DFT results

According to r2SCAN ΔSCF on r2SCAN+rVV10 geometries, a surface Ir atom (bonded to 9 Ir, and to Si of the adsorbate; 1.2 Å below the adsorbate-free surface's top heavy atom) beside reacted SiH3(NEt2) (split into C4H11NSi (on Ir and O), OH (with O from the slab, with no bond to the surface) and H (on Ir)) on Ir(111)-(2×2)-O (θ = 1/4, fcc sites) (coverage 0.98 per nm²) (remark: its lab check passed, but had no case like this; other products may be lower) has an Ir 4f7/2 core-level binding energy relative to EF (calibrated against one experimental peak) of 60.59 eV, an Ir 4f7/2 chemical shift referenced to the substrate's own Ir 4f7/2 line of -0.22 eV, an initial-state contribution to the Ir 4f7/2 core-level shift relative to the substrate peak of -0.40 eV and a final-state relaxation term in BE(Ir 4f7/2) − BE(substrate Ir 4f7/2) of 0.18 eV.